First-principles data

crystal & space group & case & theory & remark & result \\
\hline
bare Ru(0001) surface & - & band of the up-and-down vibration of H bonded to three Ru (2 modes per cell) at the reacting site after the step SiH2Cl* → SiH2* + Cl* (earlier: SiH2Cl2 dissociates at its bond to Cl), cell area 1.0 nm² & GGA-PBEsol & such values missed their lab check in r2SCAN+rVV10; two H had left the Si atom beforehand, which the equation doesn't show; the product may have lower forms & intensity-weighted mean harmonic frequency 1168 cm^-1 \\
bare Ir(111) surface & - & band of the skeletal bend at CH bonded to two C, Ir and Pt (the higher in wavenumber of 2 such; one mode per cell) at the reacting site after the step Pt(MeCp)Me3 → C9H15Pt* + H* (Pt(MeCp)Me3 dissociates at a C-H bond of the ring's methyl), cell area 1.0 nm² & rev-vdW-DF2 & such values missed their lab check in r2SCAN+rVV10; the product may have lower forms & band position (harmonic approximation) 877 cm^-1 \\
ferroelectric orthorhombic hafnium(IV) oxide & - & complex of carbon incorporated on the oxygen sublattice and magnesium incorporated on the hafnium sublattice (C$_{O}$–Mg$_{Hf}$), charge +1, at a 3-fold site of O, C1 symmetry, local vibrational mode: the highest of 2 & RPBE at r²SCAN's lattice & its lab check passed, but had no case like this & harmonic wavenumber ν̃ 1065 cm^-1 \\
Ge (germanium) & - & complex of a substitutional aluminum impurity and a substitutional nitrogen impurity (Al$_{Ge}$–N$_{Ge}$), at the measured lattice, charge 0, C3v symmetry, local vibrational mode: the 3rd highest of 4, shared by the defect's N and Al, 2-fold degenerate & HSE & - & vibrational wavenumber in the harmonic approximation using a cell with 64 sites and a single k point 336 cm^-1 \\
α-cristobalite SiO$_2$(101) slab bearing 4.9 single silanols (≡Si-OH) per square nanometer of surface & - & band of the symmetric C-H stretch of CH3 bonded to N (one mode per cell) at the reacting site after the step O-HfCl3* + MeNH2 → O-HfCl2(NHMe)* + HCl (earlier: HfCl4 binds at O-H and loses Cl as HCl), cell area 1.6 nm² & GGA-PBEsol & such values missed their lab check in r2SCAN+rVV10; another conformer than in r2SCAN+rVV10; the product may have lower forms & band position (harmonic approximation) 2938 cm^-1 \\
β-Si$_3$N$_4$(0001) with NH$_2$ and NH coverages of 6.0 and 6.0 nm⁻² & - & band of the antisymmetric N-H stretch of weakly hydrogen-bonded NH2 bonded to Si (one mode per cell) at the reacting site after the step N-H* + RuCp2 → N-Ru(C5H5)* + CpH, cell area 1.5 nm² & r²SCAN+rVV10 & such values missed their lab check in r2SCAN+rVV10; the product may have lower forms & band position (harmonic approximation) 3594 cm^-1; ω$_{harm}$ (D in place of H) 2648 cm^-1 \\
InP (indium monophosphide) & - & complex of a phosphorus vacancy defect and the hydrogen interstitial (Vac$_{P}$–H$_{i}$), charge +2, C3v symmetry, local vibrational mode: the highest of 2, mainly a stretch of In-H & RPBE at r²SCAN's lattice & - & vibrational wavenumber in the harmonic approximation using a cell with 64 sites and a single k point 1246 cm^-1 \\
hydroxylated (001) face of monoclinic-phase ZrO$_2$ with bridge-bonded OH at an areal density of 7.5 nm⁻² & - & gain peak (mostly the O-H stretch of OH bonded to two Zr) in the infrared difference spectrum (after less before, reacting groups only, field normal to the surface, 20 cm-1 line width) of the step O-H* + MoO2Cl2 → O-MoO2Cl* + HCl, cell area 1.1 nm² & r²SCAN+rVV10 & such values missed their lab check in r2SCAN+rVV10; the product may have lower forms & band position (harmonic approximation) 3830 cm^-1 \\
bare W(110) surface & - & band of the C-C stretch of CH bonded to two C and W (mixed with the bend of CH bonded to two C and three W; the lower in wavenumber of 2 such; 2 modes per cell) at the reacting site after the step RuCp2 → Ru(C5H5)* + C5H5*, cell area 1.1 nm² & GGA-PBEsol & such values missed their lab check in r2SCAN+rVV10; the product may have lower forms & intensity-weighted mean harmonic frequency 941 cm^-1 \\
InGaZnO$_4$ (amorphous, surface OH: 6.9 nm⁻²) & - & band of the antisymmetric deformation of CH3 bonded to C (2 modes per cell) at the reacting site before the step O-H* + O-ZnEt* → (O)2Zn* + C2H6 (earlier: ZnEt2 binds at O-H and loses Et as C2H6), cell area 1.2 nm² & r²SCAN+rVV10 & such values missed their lab check in r2SCAN+rVV10; one small patch, and a learned potential made the glass & intensity-weighted mean harmonic frequency 1487 cm^-1; ω$_{harm}$ (D in place of H) 1071 cm^-1 \\
4H-carborundum & P6$_3$mc & complex of aluminum incorporated on the silicon sublattice and interstitial carbon (Al$_{Si}$–C$_{i}$), 4H polytype, charge +3, Cs symmetry, local vibrational mode: the 3rd highest of 7 found about its light atoms & HSE06 at r²SCAN's lattice & further local modes may be missing; may lie within the host's longitudinal optical band & harmonic wavenumber ν̃ 983 cm^-1 \\
hydroxylated MgO(111), with 13.1 bridging OH per nm² & - & band of the bend of OH bonded to three Mg (mixed with the bend of OH bonded to Hf and three Mg; the 3rd highest in wavenumber of 4 such; 3 modes per cell) at the reacting site after the step O-H* + Hf(NMe2)4 → O-Hf(NMe2)3* + HNMe2, 0.9 nm² cell & GGA-PBEsol & such values missed their lab check in r2SCAN+rVV10; the product may have lower forms & intensity-weighted mean harmonic frequency 776 cm^-1 \\
H-saturated Si(100)-2×1 (two H per dimer, one on each Si) & - & band of the bend of CH bonded to two C (the 9th highest in wavenumber of 9 such; one mode per cell) at the reacting site after the step Si-H* + SiPh(OMe)3 → Si-SiPh(OMe)2* + MeOH, cell area 1.2 nm² & GGA-PBEsol & the product may have lower forms & band position (harmonic approximation) 690 cm^-1 \\
bare InAs(110) surface with no adsorbates & - & band of the symmetric Si-C stretch of CH3 bonded to Si (one mode per cell) at the reacting site after the step SiMe3(NMe2) → SiMe3* + NMe2*, cell area 1.6 nm² & r²SCAN+rVV10 & the product may have lower forms & band position (harmonic approximation) 626 cm^-1; ω$_{harm}$ (D in place of H) 562 cm^-1 \\
zinc-blende GaAs & F-43m & Se on As's site next to interstitial H, charge 0, C3v symmetry, local vibrational mode: the highest of 2, mainly a stretch of Ga-H & RPBE at r²SCAN's lattice & - & vibrational wavenumber in the harmonic approximation using a cell with 64 sites and a single k point 1607 cm^-1 \\
hydroxylated α-Al$_2$O$_3$(0001) (15.3 bridging OH/nm²) & - & band of the bend of OH bonded to two Al (mixed with the bend of OH bonded to two Al and Hf; the 3rd highest in wavenumber of 3 such; one mode per cell) at the reacting site before the step O-H* + (O)2HfCl2* → (O)3HfCl* + HCl (earlier: HfCl4 binds at O-H and loses Cl as HCl, then the grafted group loses Cl as HCl to another O-H), cell area 1.4 nm² & r²SCAN+rVV10 & such values missed their lab check in r2SCAN+rVV10 & band position (harmonic approximation) 833 cm^-1; ω$_{harm}$ (D in place of H) 626 cm^-1 \\
HfZrO4 & Pc & N on O's site, polar orthorhombic phase, Hf and Zr in alternate (001) planes, charge +2, at a 3-fold site of O, C1 symmetry, local vibrational mode: the only one, mainly a stretch of O-N & r²SCAN & its lab check passed, but had no case like this & harmonic wavenumber ν̃ 965 cm^-1; harmonic vibrational frequency with the defect's ¹⁴N replaced by ¹⁵N 947 cm^-1; harmonic vibrational frequency with ¹⁸O substituted for ¹⁶O at an O site 1.40 Å from the defect N atom 940 cm^-1 \\
bare Rh(111) surface & - & band of the up-and-down vibration of H bonded to three Rh (2 modes per cell) at the reacting site after the step H2 → H* + H* (H2 dissociates at a bond to H), cell area 1.0 nm² & r²SCAN+rVV10 & such values missed their lab check in r2SCAN+rVV10; the product may have lower forms & intensity-weighted mean harmonic frequency 1126 cm^-1; ω$_{harm}$ (D in place of H) 796 cm^-1 \\
ZnO (zinc monoxide) & - & complex of indium incorporated on the zinc sublattice and nitrogen incorporated on the oxygen sublattice (In$_{Zn}$–N$_{O}$), charge 0, C3v symmetry, local vibrational mode: the highest of 2, mainly a stretch of In-N & RPBE at r²SCAN's lattice & its lab check passed, but had no case like this & harmonic wavenumber ν̃ 638 cm^-1 \\
GaN (gallium mononitride) & - & complex of phosphorus incorporated on the nitrogen sublattice and sulfur incorporated on the nitrogen sublattice (P$_{N}$–S$_{N}$), charge +1, C1 symmetry, local vibrational mode: the 2nd highest of 3, in a phonon gap & HSE06 at r²SCAN's lattice & its lab check passed, but had no case like this & harmonic wavenumber ν̃ 482 cm^-1 \\
2H-tungsten(IV) sulfide & P6$_3$/mmc & complex of nitrogen incorporated on the sulfur sublattice and the hydrogen interstitial (N$_{S}$–H$_{i}$), 2H polytype, at the measured lattice, charge 0, C3v symmetry, local vibrational mode: the 2nd highest of 4, a bend or wag of H across its bond to N, 2-fold degenerate & r²SCAN & - & harmonic wavenumber ν̃ 908 cm^-1; harmonic vibrational wavenumber (fewer displacements, as in the comparison of functionals) 911 cm^-1; wavenumber ν̃ in the harmonic approximation for ²H on the defect's H site 699 cm^-1; harmonic vibrational frequency with the defect's ¹⁴N replaced by ¹⁵N 905 cm^-1 \\
bare Al(111) surface & - & band of the C-H stretch of CH bonded to Al and two C (mixed with the C-H stretch of CH bonded to two C; one mode per cell) at the reacting site after the step RuCp2 → Ru(C5H5)* + C5H5*, cell area 1.1 nm² & GGA-PBEsol & such values missed their lab check in r2SCAN+rVV10; the product may have lower forms & band position (harmonic approximation) 3094 cm^-1 \\
hydroxylated h-La$_2$O$_3$(0001) (10.0 OH nm⁻²) & - & band of the rock of CH3 bonded to Si (the higher in wavenumber of 2 such; 3 modes per cell) at the reacting site after the step O-H* + SiMe3(NMe2) → O-SiMe3* + HNMe2, cell area 1.2 nm² & GGA-PBEsol & such values missed their lab check in r2SCAN+rVV10; one of several forms of this termination; the product may have lower forms & intensity-weighted mean harmonic frequency 807 cm^-1 \\